Calculated properties

Compound; Space group; System; Theory; DOS near E_F (about ±0.4 eV) [states/eV per atom]
Si2CGe; R3m; P substituting for C, 1 in 7; TPSS; 0.217
bcc tantalum; -; neutral native tantalum interstitial, simulation box of 32 atoms; GGA-PBEsol; 1.026